- YbRu2O4 (P2/m): DFT (r2SCAN) formation energy -1.52 eV per atom
- trigonal K₂BaMnV₂O₈ (No. 164), ε_biax = -2% in the (112̄0) plane: mBJ magnetic moment 0.36 μB per atom
- RuFe2ZnC (P4/mmm), +3.6% uniaxial strain along [001]: MACE-MPA-0 (machine-learned potential) volume 11.9 Å³ per atom
- AlVNb2O8 (Cm), spins ferromagnetic: DFT (r2SCAN) lattice constant a 12.37 Å, lattice constant b 3.793 Å, lattice constant c 6.582 Å, density 4.421 g/cm³, mean distance to the nearest neighbour 1.879 Å, β of the conventional cell 107.7 °
- tetragonal CoPt₁₂Ni₃ (No. 123), lattice fixed to that of CoPt₁₂Pd₃: DFT (r2SCAN) magnetic moment 0.47 μB per atom
- monoclinic C₆H₃F₃ (No. 15): rVV10 lowest optical phonon at the zone centre (negative if imaginary) 24.86 cm⁻¹
- Sc4AuAg2Cd (R-3m), +1% uniaxial strain along [0001]: DFT (r2SCAN) mean transverse strain -0.242 %
- orthorhombic VFe₂C (No. 33), -2.25% axial strain along [100] at fixed cross-section: DFT (r2SCAN) (remark: doubtful) magnetic moment 0.83 μB per atom
- tetragonal CrCoAl (No. 107): DFT (PBEsol) volume 11.5 Å³ per atom
- trigonal Ga₄Al₄N₅As₃ (No. 156): DFT (r2SCAN) density of states within about 0.4 eV of the Fermi level 0.162 states/eV per atom
- orthorhombic Ga₄BPAs₄ (No. 44), ε_biax = +2% in the (100) plane: LAK volume 21.9 Å³ per atom
- orthorhombic AuCdGa₂ (No. 63): DFT (r2SCAN) volume 19.0 Å³ per atom
- Pb5Ge3O8 (I4mm): hybrid DFT (HSE06) calculated band gap 1.64 eV
- monoclinic In₃AlSb₄ (No. 7): hybrid DFT (HSE06) volume 33.5 Å³ per atom
- tetragonal GaBN₂ (No. 115), +1% strain applied along the [110] axis: SCAN+rVV10 volume 8.4 Å³ per atom
- rhombohedral GaAl₂B₂P₅ (No. 160): DFT (PBEsol) formation energy -0.24 eV per atom
- tetragonal Ca₂MgAuN (No. 123): DFT (PBEsol) elastic constant C33 130.6 GPa, elastic constant C44 34.58 GPa, Poisson's ratio (Hill average) 0.267, longitudinal speed of sound in a polycrystal 4.634 km/s, transverse speed of sound in a polycrystal 2.612 km/s, elastic Debye temperature 321.7 K
- orthorhombic BeZn₃SeTe₃ (No. 38): DFT (PBEsol) hole mass (harmonic mean over directions) 0.225 m_e, shear modulus (Hill average) 28.39 GPa, Young's modulus (Hill average) 72.91 GPa, Poisson's ratio (Hill average) 0.284, longitudinal speed of sound in a polycrystal 4.124 km/s
- KMnAs (P4/nmm), at 4.5 GPa: PET-OMat-S (machine-learned potential) (remark: doubtful: it relaxed to a cell whose proportions differ from the given one's by over 8%) bulk modulus 49 GPa
- SrPdAl2 (P21/m): r2SCAN+rVV10 (remark: doubtful: it includes the strain energy of another functional's geometry) formation energy -0.65 eV per atom
- Ca2Pt2Zn (Immm): optB88-vdW (remark: doubtful: it includes the strain energy of another functional's geometry) formation energy -0.98 eV per atom
- RuNi2Pt2Pd (P4/mmm), +1% biaxial strain in the (001) plane: PET-OMat-S (machine-learned potential) energy relative to the unstrained cell 2.151 meV/atom, mean in-plane stress, positive in tension 2.463 GPa
- triclinic C₁₈H₄F₄N₄Se₄ (No. 2): HSE06+D3 volume 13.2 Å³ per atom
- monoclinic Bi₃SbSe₂Te₄ (No. 6): r2SCAN+rVV10 onset of strong absorption (10 per μm) 1.319 eV, reflectance at 589 nm 59.17 %, refractive index at 589 nm 6.146, refractive index at 193 nm 0.990, extinction coefficient at 193 nm 1.089
- Mn3Cu (Pmmn), -0.75% uniaxial strain along [001]: DFT (PBEsol) (remark: doubtful) volume 10.6 Å³ per atom
- trigonal BaCdCu₂P₂ (No. 164), lattice fixed to that of BaMgCu₂P₂: DFT (r2SCAN) density of states within about 0.2 eV of the Fermi level 0.090 states/eV per atom
- Zr6PtAl2 (P-62m): DFT (r2SCAN) formation energy -0.55 eV per atom
- tetragonal Cs₂TaOBr₅ (No. 107): DFT (r2SCAN) (remark: doubtful) electron effective mass 1.38 electron masses
- orthorhombic IF₅ (No. 36), pressurized to 4 GPa: r2SCAN+D3(BJ) calculated band gap 4.87 eV
- tetragonal Zn₇CuO₈ (No. 123): WC density of states within about 0.4 eV of the Fermi level 0.129 states/eV per atom, spin polarisation near the Fermi level -10.74 %, largest spin moment on one atom 0.281 μB
- tetragonal CaTiRhP₂ (No. 119): TM density of states within about 0.2 eV of the Fermi level 0.828 states/eV per atom
- monoclinic C₃H₅AuClN (No. 11): r2SCAN+D4 (remark: doubtful: it includes the strain energy of another functional's geometry) formation energy -0.14 eV per atom